crystal	space group	method	plasma frequency [eV]	Fermi velocity v<sub>F</sub> (rms) [×10⁵ m/s]	resistivity–mean free path product (ρλ) [×10⁻¹⁶ Ω m²]	min. plasma freq. [eV]	plasma frequency along the direction where it is highest [eV]	ρλ along the most favorable axis [×10⁻¹⁶ Ω m²]
BeNbSi	Pnma, No. 62	r2SCAN	4.16	4.87	14.6	3.27	4.66	12.1